{"compound": "dissociation of gas-phase SnCl2Br2⁺ into SnClBr2⁺ and Cl", "method": "ωB97M-V//ωB97X-D3(BJ)", "remark": "not checked against measurements", "dissociation energy D_0 [eV]": 1.38}